First-principles data

* ordered Cd0.8Zn0.2S (I-4m2): r2SCAN+rVV10 formation energy -0.86 eV per atom
* NaAl2S3I (Cm): HSE computed band gap 3.40 eV
* Ti2TaCd (Fm-3m): rev-vdW-DF2 (remark: doubtful: it includes the strain energy of another functional's geometry) formation energy 0.14 eV per atom
* ordered Co2Si0.5Ge0.5 (Imma): PBEsol+DMFT largest lasting moment of a d shell in the paramagnet 0.419 μB, largest instantaneous moment of a d shell 1.449 μB, mass enhancement of the quasiparticles 1.687
* ordered In0.5Al0.5Sb (R3m), -0.8% uniaxial strain along [11-20]: GGA-PBEsol lowest optical phonon at the zone centre (negative if imaginary) 28.15 cm⁻¹
* TaIrSi (F-43m), -3% uniaxial strain along [111]: HSE computed smallest direct gap 2.087 eV, energy relative to the unstrained cell 16.23 meV/atom, uniaxial stress, positive in tension -9.957 GPa
* BaNiBiO6 (P312), on the lattice of BaPtBiO6: HSE (remark: doubtful: the run may have ended in a false, metastable or unconverged electronic or spin state) density of states within about 0.2 eV of the Fermi level 0.338 states/eV per atom
* LaCO (C2/m): DD-RSH-CAM computed band gap 5.48 eV